Computed values

Mg-Pd compound MgPd8 (I4/mmm), (100) surface plane, 8.3 Å thick layer by HSE06 => theoretical E_g 0.00 eV